CrFePt2 (space group Pmm2) / DFT-PBEsol (remark: not the ground state; doubtful) / cell volume per atom: 13 Å^3/atom
Fr2NaLiSe2 (space group P-4m2), +3% uniaxial strain along [100], other dimensions held / r2SCAN+rVV10 / calculated lowest direct band-gap energy E_dir: 2.268 eV
Ag2BiPO6 (space group C2/m) / hybrid DFT (HSE06) / cell volume per atom: 14 Å^3/atom
Gd3Pb7 (space group #65) / PET-OMat-S (machine-learned potential) / cell volume per atom: 30 Å^3/atom
ScGa2AlN4 (space group Pm), at 6 GPa / DFT-PBEsol (remark: doubtful) / hole effective mass (harmonic mean over directions): 1.150 m0
C2HCl5 (space group Pnma), at 1 GPa / rVV10 / hole effective mass (harmonic mean over directions): 2.639 m0
CrCo8 (space group #139), uniaxial [100] strain of +2.4% / SevenNet-0 (machine-learned potential) / cell volume per atom: 11 Å^3/atom
triclinic Mg2V2O7, ε_biax = -3% in the (001) plane / DFT (r2SCAN) (remark: doubtful) / electron effective mass m*: 5.00 m0
Pb5Sn2Te7 (space group #71), Immm configuration, 29% heteroatomic pairs / hybrid DFT (HSE06) / calculated band gap: 0.8 eV
Ru2CuAl6 (space group #12) / DFT-PBEsol / calculated band gap: 0.0 eV
La3Rh4Ge4 (space group #71), ε_biax = -1.5% in the (001) plane / PET-OMAD-S (machine-learned potential) / elastic strain energy: 3.321 meV per atom / average of the two in-plane principal stresses (tension taken as positive): -1.961 GPa
MgPd5Al4 (space group #123), ε_biax = -2% in the (100) plane / DFT-PBEsol (remark: doubtful) / elastic strain energy: 4.908 meV per atom
Hf3ZrS2Se6 (space group #156) / MACE-MPA-0+D3(BJ) (machine-learned potential) / incompressibility: 34 GPa
Na5NpO6 (space group #12), ε_biax = +2.25% in the (100) plane / hybrid DFT (HSE06) / calculated band gap: 3.3 eV
BaZnAsF (space group #129) / MS0 / formation energy: -2.0 eV/atom
Mo4WAl (space group #12), +2% equibiaxial strain in (001), other strain components zero / HSEsol+SOC / DOS near EF (about ±0.2 eV): 0.414 states/eV per atom